Calculated properties

| Formula | Symmetry | Case | Method | Remark | Result |
|---|---|---|---|---|---|
| Ag2ZnCl4 | I-4 | Se substituting for Cl, 12.5% Se | r²SCAN+D3(BJ) | - | total magnetization of the cell 1 Bohr magnetons |
| yttrium(III) bromide | - | neutral vacancy on the bromine sublattice (V_Br) in a sheet, 32-atom cell | LDA | - | total magnetization of the cell 0.999 Bohr magnetons |
| Ruddlesden–Popper Sr3Ti2O7 | I4/mmm | Mo substituting for Sr (12-fold site), 16.7% Mo | PBEsol | - | total magnetization of the cell 2 Bohr magnetons |
| KReO4 | I41/a | neutral K vacancy, 24-atom cell | rMS-RPBEl | - | total magnetization of the cell 0.999 Bohr magnetons; maximum spin magnetic moment on a single atom 0.155 Bohr magnetons |
| rutile SnO2 | P42/mnm | P substituting for O, 12.5% P | WC | - | total magnetization of the cell 0.984 Bohr magnetons; maximum spin magnetic moment on a single atom 0.515 Bohr magnetons |
| Ga2Se2Te | I41md | titanium at the gallium position (Ti_Ga), 1 in 16 | PBEsol | - | total magnetization of the cell 1 Bohr magnetons; maximum spin magnetic moment on a single atom 0.715 Bohr magnetons |
| Ti3Si5C8 | Pm | aluminum at the silicon position (Al_Si) (site 4 of 5), 1 in 10 | MS1 | - | total magnetization of the cell 1 Bohr magnetons; maximum spin magnetic moment on a single atom 0.184 Bohr magnetons |
| Bi2ScSbSe6 | - | arsenic at the selenium position (As_Se) (site 2 of 6) in a sheet, 1 in 24 | r2SCAN | doubtful | total magnetization of the cell 0.499 Bohr magnetons; maximum spin magnetic moment on a single atom 0.074 Bohr magnetons |
| calcium hexafluoroplumbate | Fm-3m | indium at the lead position (In_Pb), 1 in 4 | WC | - | total magnetization of the cell 1 Bohr magnetons; maximum spin magnetic moment on a single atom 0.143 Bohr magnetons |
| 4H-ZnS | P63mc | Ge substituting for S (site 1 of 2), 1 in 16 | r²SCAN+D3(BJ)-ATM | doubtful: the moment doesn't fit the electron count, so bands are partly filled on this k-mesh | total magnetization of the cell 0.875 Bohr magnetons; maximum spin magnetic moment on a single atom 0.215 Bohr magnetons |
| CuMgNaF6 | P312 | neutral vacancy on the fluorine sublattice (V_F), 27-atom cell | r2SCAN | - | total magnetization of the cell 5 Bohr magnetons; maximum spin magnetic moment on a single atom 1.216 Bohr magnetons |
| α-V2O5 | Pmmn | Fe substituting for V, 1 in 8 | PBEsol | doubtful: the cell isn't fully relaxed | total magnetization of the cell 3 Bohr magnetons; maximum spin magnetic moment on a single atom 1.783 Bohr magnetons |
| double perovskite OsNiBa2O6 | - | yttrium at the barium position (Y_Ba), 1 in 8 | HISS | - | total magnetization of the cell 17 Bohr magnetons; maximum spin magnetic moment on a single atom 1.797 Bohr magnetons |
| CuCrS2 | R3m | neutral Cr-on-Cu antisite, 28-atom cell | r2SCAN | - | total magnetization of the cell 24.02 Bohr magnetons; maximum spin magnetic moment on a single atom 3.244 Bohr magnetons |
| MnMgSe2O8 | I-4m2 | neutral vacancy on the oxygen sublattice (V_O) (site 2 of 2), 36-atom cell | r2SCAN | - | total magnetization of the cell 15 Bohr magnetons; maximum spin magnetic moment on a single atom 4.573 Bohr magnetons |
| hexagonal delafossite CuScO2 | - | iron at the scandium position (Fe_Sc), 1 in 8 | WC | - | total magnetization of the cell 5 Bohr magnetons; maximum spin magnetic moment on a single atom 4.004 Bohr magnetons |
| HgLi2SiSe4 | I-42m | neutral vacancy on the lithium sublattice (V_Li), 32-atom cell | HSE06 | doubtful | total magnetization of the cell 0.000 Bohr magnetons; maximum spin magnetic moment on a single atom 0.000 Bohr magnetons |
| Zn5Mg2O7 | Immm | copper at the zinc position (Cu_Zn) (site 2 of 3), 10% Cu | r²SCAN+rVV10 | - | total magnetization of the cell 1 Bohr magnetons; maximum spin magnetic moment on a single atom 0.660 Bohr magnetons |
| tetragonal tungsten(VI) oxide | P4/ncc | rhodium at the tungsten position (Rh_W), 1 in 8 | WC | doubtful: the moment doesn't fit the electron count, so bands are partly filled on this k-mesh | total magnetization of the cell 2.778 Bohr magnetons; maximum spin magnetic moment on a single atom 1.002 Bohr magnetons |
| M-yttrium tantalate | C2/c | copper at the tantalum position (Cu_Ta), 25% Cu | PBEsol | - | total magnetization of the cell 2 Bohr magnetons; maximum spin magnetic moment on a single atom 0.557 Bohr magnetons |
| CoSr2TeO6 | P21/c | chromium at the cobalt position (Cr_Co), 1 in 4 | PBEsol | - | total magnetization of the cell 11.07 Bohr magnetons; maximum spin magnetic moment on a single atom 2.472 Bohr magnetons |
| K2NaCoN6O12 | Fm-3 | neutral K vacancy, 44-atom cell | PBEsol+U | - | total magnetization of the cell 1.002 Bohr magnetons; maximum spin magnetic moment on a single atom 0.040 Bohr magnetons |
| CsSiP2O7F | P21 | indium at the silicon position (In_Si), 1 in 4 | PBEsol | - | total magnetization of the cell 1 Bohr magnetons; maximum spin magnetic moment on a single atom 0.105 Bohr magnetons |
| MgZn4S3Te2 | Cm | neutral Cu interstitial, 30-atom cell | SCAN+rVV10 | doubtful: the moment doesn't fit the electron count, so bands are partly filled on this k-mesh | total magnetization of the cell 0.873 Bohr magnetons; maximum spin magnetic moment on a single atom 0.072 Bohr magnetons |
| LiMnO2 | Fddd | neutral Li-on-Mn antisite, 32-atom cell | PBEsol+SOC | - | total magnetization of the cell 3.999 Bohr magnetons; maximum spin magnetic moment on a single atom 3.468 Bohr magnetons; largest absolute orbital contribution to an atom's magnetic moment 0.014 Bohr magnetons |
| beta-TaNO | P21/c | Mg substituting for Ta, 1 in 8 | LDA | - | total magnetization of the cell 0.997 Bohr magnetons; maximum spin magnetic moment on a single atom 0.358 Bohr magnetons |
| 2H-tungsten telluride | P63/mmc | tin at the tellurium position (Sn_Te), 1 in 16 | r²SCAN+rVV10 | doubtful | total magnetization of the cell 0.222 Bohr magnetons; maximum spin magnetic moment on a single atom 0.032 Bohr magnetons |
| Al2GaInN4 | I-42m | magnesium at the aluminum position (Mg_Al), 1 in 8 | SOGGA | doubtful | total magnetization of the cell 0.265 Bohr magnetons; maximum spin magnetic moment on a single atom 0.033 Bohr magnetons |
| Al7P4As3 | Cm | neutral Al vacancy (site 1 of 7), 42-atom cell | r2SCAN | - | total magnetization of the cell 3 Bohr magnetons; maximum spin magnetic moment on a single atom 0.379 Bohr magnetons |
| bismuth(III) selenide | R-3c | neutral bismuth-on-selenium antisite (Bi_Se), 30-atom cell | LDA | doubtful | total magnetization of the cell 0.317 Bohr magnetons; maximum spin magnetic moment on a single atom 0.134 Bohr magnetons |
| AlLiSi2O6 | C222 | neutral aluminum self-interstitial (Al_i), 40-atom cell | GAM | - | total magnetization of the cell 1 Bohr magnetons; maximum spin magnetic moment on a single atom 0.106 Bohr magnetons |
| scheelite-type YVO4 | I41/a | Gd substituting for Y, 1 in 4 | r2SCAN | - | total magnetization of the cell 7 Bohr magnetons; maximum spin magnetic moment on a single atom 6.939 Bohr magnetons |